First-principles data

## Fe3Zn [P-6m2]
DFT-r2SCAN results
cell volume per atom: 10.7 Å^3/atom

## BaPb2F6 [#71], pressure: 5 GPa
DFT-HSE06 results
calculated band-gap energy: 5.72 eV

## SrAg2GaAl [#44]
DFT-HSE06 results
formation energy per atom: -0.27 eV atom⁻¹

## HgSn3Te3Se [#38], in the unit cell of PbSn3Te3Se
DFT-HSE06 results
DOS within ~0.2 eV of EF: 0.025 states/eV per atom

## Zr2InAlC [#123]
PET-OMAD-S (machine-learned potential) results
remark: without LO-TO splitting
highest optical phonon frequency at Γ: 758 1/cm

## BaNbBiO6 [#149]
DFT-PBEsol results
orientationally averaged effective hole mass (harmonic average): 2.138 m₀
VRH shear modulus G: 29.87 GPa
Young's modulus (Voigt–Reuss–Hill average): 79.60 GPa
C11: 168.7 GPa
C12: 98.83 GPa

## ZrWCoSi2 [#119], ε_biax = +3% in the (110) plane
DFT-r2SCAN results
remark: without LO-TO splitting
highest optical phonon frequency at Γ: 452 1/cm

## YAg2 [#139]
optB88-vdW results
lowest zone-centre optic mode frequency (negative when imaginary): 100.8 1/cm

## Cs2PbH4 [#139]
DFT-PBEsol results
VRH shear modulus G: 9.44 GPa
Young's modulus (Voigt–Reuss–Hill average): 23.82 GPa
C11: 39.17 GPa
C12: 11.46 GPa
C13: 5.50 GPa
C33: 29.21 GPa

## ordered SrSb0.5As2.5 [#8]
SevenNet-l3i5 (machine-learned potential) results
polycrystalline shear wave velocity: 1.375 km s⁻¹
θD^el: 152.3 K

## CsSrH2F [#123], ε_biax = +1% in the (001) plane
CHGNet 0.3.0 (machine-learned potential) results
energy difference ΔE with respect to the unstrained lattice: 0.787 meV atom⁻¹
mean biaxial stress (tension positive): 0.506 GPa

## InAl3TeSe3 [#8]
PET-OMat-S+D3(BJ) (machine-learned potential) results
cell volume per atom: 27.2 Å^3/atom

## Mn3Ge [I4/mmm], -1% biaxial strain in the (100) plane
DFT-PBEsol results
remark: not the ground state
calculated band-gap energy: 0.00 eV
lab value: unstrained Mn3Ge (phase not stated): band gap = 0 eV (a metal, no gap)

## Cs2SI2Cl2Br2 [#69]
r²SCAN+D3(BJ)-ATM results
remark: doubtful: it includes the strain energy of another functional's geometry
ΔH_mix relative to Cs2SCl4Br2 (I4/mmm) and Cs2SI4Br2 (I4/mmm): -28.55 meV atom⁻¹

## NbV2Si6 [#21]
DFT-HSE06 results
DOS within ~0.2 eV of EF: 0.341 states/eV per atom

## MgSn3 [Pm-3m]
SCAN results
cell volume per atom: 25.2 Å^3/atom